Calculated properties

Calculations on a nearest-neighbor V_{O}–V_{O} pair in m-HfO2 (O sites: CN = 3 to Hf, d_avg = 2.08 Å, and CN = 3 to Hf, d_avg = 2.08 Å, M = 1 μB (q = +3), 0 μB (q = +2)) with DFT (r2SCAN) (remark: the pair isn't bound at some charges; from an extrapolated curve; such barriers missed their lab check, and real ones can be far lower) yield a classical electron trapping barrier from configuration-coordinate potential energy curves, defect charge +3 before capture of 0.35 eV.
With hybrid DFT (HSE06), we obtain for a nearest-neighbor P_{N}–V_{N} pair in alpha-GaN (net spin moment: 1 μB for charge +2, 0 μB for charge +1) (remark: one charge is never the lowest (negative U); such barriers missed their lab check, and real ones can be far lower) a classical electron trapping barrier from configuration-coordinate potential energy curves, defect charge +2 before capture of 1.11 eV, a Marcus-theory energy barrier to electron capture, initial charge +2 of 1.37 eV, a classical hole capture barrier at charge +1 from the configuration coordinate diagram of 0.04 eV and an E_b (Marcus), hole capture, q = +1 of 0.05 eV.
Calculations on the point defect P_{Al} in wurtzite AlN [P63mc] (spin-polarized, total moment 1 μB at charge state +1 and 0 μB at charge state 0, not the lowest-energy structure but a metastable one at charge state 0) with DD-r2SCAN (remark: one charge is never the lowest (negative U); one vibration describes it poorly; such barriers missed their lab check, and real ones can be far lower) yield a classical electron trapping barrier from configuration-coordinate potential energy curves, defect charge +1 before capture of 0.02 eV, a Marcus-theory energy barrier to electron capture, initial charge +1 of 0.01 eV and an E_b (Marcus), hole capture, q = 0 of 0.36 eV.
With hybrid DFT (HSE06), we obtain for a nearest-neighbor Mg_{Si}–H_{i} pair in 4H-SiC (Si k-site, spin moment 2 μB at q = +1, 1 μB at q = 0, not the ground-state structure at q = +1 but a metastable one) (remark: such barriers missed their lab check, and real ones can be far lower) a classical hole capture barrier at charge 0 from the configuration coordinate diagram of 0.00 eV and an E_b (Marcus), hole capture, q = 0 of 0.00 eV.
Calculations on Cr on Cd's site in zinc-blende CdTe [F-43m] (net spin 3 μB at charge +1 and 4 μB at charge 0) with hybrid DFT (HSE06) (remark: from an extrapolated curve; such barriers missed their lab check, and real ones can be far lower) yield a classical electron trapping barrier from configuration-coordinate potential energy curves, defect charge +1 before capture of 1.63 eV, a Marcus-theory energy barrier to electron capture, initial charge +1 of 1.91 eV, a classical hole capture barrier at charge 0 from the configuration coordinate diagram of 0.03 eV and an E_b (Marcus), hole capture, q = 0 of 0.03 eV.
With HISS, we obtain for a nearest-neighbor V_{Si}–H_{i} pair in quartz (SiO2) [P3221] (total magnetization 1 μB (charge 0) and 0 μB (charge -1), defect in a metastable atomic configuration at charges 0 and -1) (remark: such barriers missed their lab check, and real ones can be far lower) a classical electron trapping barrier from configuration-coordinate potential energy curves, defect charge 0 before capture of 2.39 eV, a Marcus-theory energy barrier to electron capture, initial charge 0 of 2.00 eV and an E_b (Marcus), hole capture, q = -1 of 0.58 eV.
With HISS, we obtain for a nearest-neighbor Al_{Si}–Ga_{Si} pair in diamond cubic Si (net spin moment: 0 μB for charge 0, 1 μB for charge -1) (remark: from an extrapolated curve; such barriers missed their lab check, and real ones can be far lower) a classical electron trapping barrier from configuration-coordinate potential energy curves, defect charge 0 before capture of 0.07 eV.
With hybrid DFT (HSE06), we obtain for the point defect Cl_{O} in cuprite (Cu2O) (spin-polarized, total moment 1 μB at charge state 0 and 0 μB at charge state -1, not the lowest-energy structure but a metastable one at charge state -1) (remark: it has rearranged away from the named sites; one charge is never the lowest (negative U); such barriers missed their lab check, and real ones can be far lower) a classical electron trapping barrier from configuration-coordinate potential energy curves, defect charge 0 before capture of 0.18 eV, a Marcus-theory energy barrier to electron capture, initial charge 0 of 0.11 eV and an E_b (Marcus), hole capture, q = -1 of 1.45 eV.
Calculations on a nearest-neighbor Ga_{Al}–H_{i} pair in sapphire (Al2O3) (spin-polarized, total moment 0 μB at charge state +1 and 1 μB at charge state 0, not the lowest-energy structure but a metastable one at charge state 0) with HISS (remark: one charge is never the lowest (negative U); from an extrapolated curve; such barriers missed their lab check, and real ones can be far lower) yield a classical electron trapping barrier from configuration-coordinate potential energy curves, defect charge +1 before capture of 0.02 eV and a Marcus-theory energy barrier to electron capture, initial charge +1 of 0.01 eV.
With hybrid DFT (HSE06), we obtain for the point defect Re_{Ga} in beta-Ga2O3 (on Ga bonded to 4 O at 1.84 Å on average, magnetization 0 μB per cell at charge +4 and 1 μB per cell at charge +3, not the lowest-energy form at charge +3) (remark: one vibration describes it poorly; the host also self-traps holes; such barriers missed their lab check, and real ones can be far lower) a classical hole capture barrier at charge +3 from the configuration coordinate diagram of 0.05 eV and an E_b (Marcus), hole capture, q = +3 of 0.04 eV.
With DD-r2SCAN, we obtain for the point defect Ir_{Si} in zinc-blende SiGe (ordered-alloy cell, N↑ − N↓ equivalent to 1 μB with defect charge 0 and 0 μB with defect charge -1) (remark: the same atoms are lower as another defect; the spin is unsure; from an extrapolated curve; such barriers missed their lab check, and real ones can be far lower) a classical hole capture barrier at charge -1 from the configuration coordinate diagram of 0.82 eV.
With hybrid DFT (HSE06), we obtain for the point defect Cr_{Ti} in antiferrodistortive SrTiO3 (net spin moment: 2 μB for charge 0, 3 μB for charge -1) (remark: the carrier changes its orbital on the way; depends on the cell's size; may include a distortion of the host itself; from an extrapolated curve; such barriers missed their lab check, and real ones can be far lower) a classical hole capture barrier at charge -1 from the configuration coordinate diagram of 0.01 eV.
Calculations on the point defect Au_{Ga} in zinc-blende GaAs [F-43m] (net spin moment: 2 μB for charge 0, 1 μB for charge -1) with HISS (remark: the spin is unsure; from an extrapolated curve; such barriers missed their lab check, and real ones can be far lower) yield a classical electron trapping barrier from configuration-coordinate potential energy curves, defect charge 0 before capture of 2.01 eV and a classical hole capture barrier at charge -1 from the configuration coordinate diagram of 0.25 eV.
Calculations on the point defect V_{Si} in zircon-type ZrSiO4 (net spin moment: 1 μB for charge -3, 0 μB for charge -4) with hybrid DFT (HSE06) (remark: one charge is never the lowest (negative U); the carrier changes its orbital on the way; such barriers missed their lab check, and real ones can be far lower) yield a classical electron trapping barrier from configuration-coordinate potential energy curves, defect charge -3 before capture of 0.63 eV, a Marcus-theory energy barrier to electron capture, initial charge -3 of 0.68 eV and an E_b (Marcus), hole capture, q = -4 of 0.22 eV.
With HISS, we obtain for Al on Si's site next to a vacancy of N in beta-Si3N4 [P63/m] (on the N site with 3 Si neighbours at a mean 1.74 Å, net spin 1 μB at charge -1 and 0 μB at charge -2) (remark: the pair isn't bound at some charges; such barriers missed their lab check, and real ones can be far lower) a classical electron trapping barrier from configuration-coordinate potential energy curves, defect charge -1 before capture of 0.34 eV and a Marcus-theory energy barrier to electron capture, initial charge -1 of 0.34 eV.
With DFT (r2SCAN), we obtain for the point defect V_{P} in 3C-GaP (net spin moment: 0 μB for charge +3, 1 μB for charge +2) (remark: one charge is never the lowest (negative U); one charge would lose its carrier to a band; such barriers missed their lab check, and real ones can be far lower) a classical hole capture barrier at charge +2 from the configuration coordinate diagram of 0.13 eV and an E_b (Marcus), hole capture, q = +2 of 0.13 eV.
With DFT (r2SCAN), we obtain for N on O's site in MgO [Fm-3m] (net spin 1 μB at charge 0 and 0 μB at charge -1) (remark: the carrier changes its orbital on the way; such barriers missed their lab check, and real ones can be far lower) a classical electron trapping barrier from configuration-coordinate potential energy curves, defect charge 0 before capture of 1.42 eV, a Marcus-theory energy barrier to electron capture, initial charge 0 of 1.53 eV and an E_b (Marcus), hole capture, q = -1 of 0.06 eV.
With DD-r2SCAN, we obtain for N on O's site in monoclinic ZrO2 [P21/c] (on the O site with 4 Zr neighbours at a mean 2.21 Å, net spin 1 μB at charge 0 and 0 μB at charge -1, in a metastable form at charge 0) (remark: one charge is never the lowest (negative U); such barriers missed their lab check, and real ones can be far lower) a classical electron trapping barrier from configuration-coordinate potential energy curves, defect charge 0 before capture of 1.60 eV and a Marcus-theory energy barrier to electron capture, initial charge 0 of 1.76 eV.
Calculations on Mo on In's site next to a vacancy of In in bixbyite In2O3 [Ia-3] (on the In site with 6 O neighbours at a mean 2.19 Å and the In site with 6 O neighbours at a mean 2.19 Å, net spin 1 μB at charge +3 and 0 μB at charge +2) with DFT (r2SCAN) (remark: one charge is never the lowest (negative U); a lower electronic state was found; the host also self-traps holes; from an extrapolated curve; such barriers missed their lab check, and real ones can be far lower) yield a classical hole capture barrier at charge +2 from the configuration coordinate diagram of 0.07 eV and an E_b (Marcus), hole capture, q = +2 of 0.07 eV.
With DD-r2SCAN, we obtain for the point defect S_{O} in rutile SnO2 [P42/mnm] (net spin moment: 1 μB for charge +1, 0 μB for charge 0) (remark: one charge is never the lowest (negative U); such barriers missed their lab check, and real ones can be far lower) a classical electron trapping barrier from configuration-coordinate potential energy curves, defect charge +1 before capture of 0.68 eV, a Marcus-theory energy barrier to electron capture, initial charge +1 of 0.59 eV, a classical hole capture barrier at charge 0 from the configuration coordinate diagram of 0.20 eV and an E_b (Marcus), hole capture, q = 0 of 0.16 eV.
Calculations on a vacancy of Y in cubic Y2O3 [Ia-3] (on the Y site with 6 O neighbours at a mean 2.28 Å, net spin 3 μB at charge +2 and 2 μB at charge +1) with HISS (remark: the spin is unsure; from an extrapolated curve; such barriers missed their lab check, and real ones can be far lower) yield a classical electron trapping barrier from configuration-coordinate potential energy curves, defect charge +2 before capture of 2.35 eV.
With DFT (r2SCAN), we obtain for the point defect C_{O} in hexagonal La2O3 (spin-polarized, total moment 0 μB at charge state +6 and 1 μB at charge state +5, not the lowest-energy structure but a metastable one at charge state +5) (remark: it has rearranged away from the named sites; one charge is never the lowest (negative U); an unsure charge correction; one vibration describes it poorly; the host also self-traps holes; such barriers missed their lab check, and real ones can be far lower) a classical hole capture barrier at charge +5 from the configuration coordinate diagram of 0.86 eV and an E_b (Marcus), hole capture, q = +5 of 0.39 eV.
With DD-r2SCAN, we obtain for P on Se's site in zinc-blende ZnSe [F-43m] (net spin 0 μB at charge +1 and 1 μB at charge 0) (remark: one vibration describes it poorly; such barriers missed their lab check, and real ones can be far lower) a classical electron trapping barrier from configuration-coordinate potential energy curves, defect charge +1 before capture of 0.00 eV.
With DD-r2SCAN, we obtain for the point defect F_{i} in alpha-CaF2 (net spin moment: 0 μB for charge +1, 1 μB for charge 0) (remark: the spin is unsure; may be a broken-symmetry spin state; one vibration describes it poorly; from an extrapolated curve; such barriers missed their lab check, and real ones can be far lower) a classical hole capture barrier at charge 0 from the configuration coordinate diagram of 0.00 eV and an E_b (Marcus), hole capture, q = 0 of 0.03 eV.
Calculations on interstitial B in BN [F-43m] (net spin 0 μB at charge +3 and 1 μB at charge +2) with hybrid DFT (HSE06) (remark: one charge is never the lowest (negative U); one vibration describes it poorly; from an extrapolated curve; such barriers missed their lab check, and real ones can be far lower) yield a classical electron trapping barrier from configuration-coordinate potential energy curves, defect charge +3 before capture of 0.01 eV, a Marcus-theory energy barrier to electron capture, initial charge +3 of 0.02 eV and an E_b (Marcus), hole capture, q = +2 of 0.04 eV.
Calculations on a nearest-neighbor Sn_{Zn}–H_{i} pair in wurtzite ZnO (net spin moment: 1 μB for charge +2, 0 μB for charge +1) with DFT (r2SCAN) (remark: one charge is never the lowest (negative U); the pair isn't bound at some charges; such barriers missed their lab check, and real ones can be far lower) yield a classical hole capture barrier at charge +1 from the configuration coordinate diagram of 0.14 eV.
Calculations on a nearest-neighbor V_{O}–V_{Zr} pair in HfZrO4 [Pc] (1Hf+2Zr-coordinated O site (mean 2.11 Å), net spin polarization 1 μB in the +1 charge state and 0 μB in the 0 charge state, +1 state taken in its metastable configuration) with DD-r2SCAN (remark: the carrier changes its orbital on the way; the host also self-traps holes; from an extrapolated curve; such barriers missed their lab check, and real ones can be far lower) yield a classical hole capture barrier at charge 0 from the configuration coordinate diagram of 0.00 eV.
With DFT (r2SCAN), we obtain for a nearest-neighbor Al_{Ga}–V_{Ga} pair in InGaZnO4 [P2/m] (cation-ordered cell, M = 1 μB at charge 0, M = 0 μB at charge -1) (remark: the spin is unsure; one charge is never the lowest (negative U); the carrier changes its orbital on the way; such barriers missed their lab check, and real ones can be far lower) a classical electron trapping barrier from configuration-coordinate potential energy curves, defect charge 0 before capture of 0.02 eV, a Marcus-theory energy barrier to electron capture, initial charge 0 of 0.00 eV and an E_b (Marcus), hole capture, q = -1 of 0.01 eV.
Calculations on the point defect P_{S} in zinc-blende ZnS (net spin moment: 1 μB for charge 0, 0 μB for charge -1) with hybrid DFT (HSE06) (remark: from an extrapolated curve; such barriers missed their lab check, and real ones can be far lower) yield a classical hole capture barrier at charge -1 from the configuration coordinate diagram of 0.22 eV.
With DD-r2SCAN, we obtain for the point defect Mn_{Ti} in anatase (TiO2) (net spin moment: 3 μB for charge 0, 4 μB for charge -1) (remark: such barriers missed their lab check, and real ones can be far lower) a classical electron trapping barrier from configuration-coordinate potential energy curves, defect charge 0 before capture of 0.03 eV and a Marcus-theory energy barrier to electron capture, initial charge 0 of 0.03 eV.